Calculations on NbCr2P in Cmcm with r²SCAN yield an interband ε2 (0.5 eV) of 90, an interband ε2 (0.75 eV) of 57, an interband ε2 (1 eV) of 42, an interband ε2 (1.25 eV) of 41, an interband ε2 (1.5 eV) of 24 and an interband ε2 (2 eV) of 24.
Calculations on Ba2Co2F11 in P32 with HSE yield a computed least direct gap of 4.01 eV.